First-principles data

When In2AlAs2Sb (Imm2) is calculated with PBE (remark: doubtful: it includes the strain energy of another functional's geometry), the formation energy is -0.22 eV per atom. When FeMn2CSn (P4/mmm) is calculated with revTPSS, the magnetic moment per atom is 0.65 μB/atom.